Calculated properties

According to r²SCAN+rVV10 and r²SCAN, gallium sesquisulfide in Cm, monoclinic (remark: signs depend on the cell's orientation) has a piezoelectric matrix element e31 (stress-charge form) of -0.03 C/m2, a piezoelectric matrix element e32 (stress-charge form) of -0.02 C/m2, a piezoelectric matrix element e33 (stress-charge form) of -0.20 C/m2 and a piezoelectric matrix element e35 (stress-charge form) of -0.23 C/m2.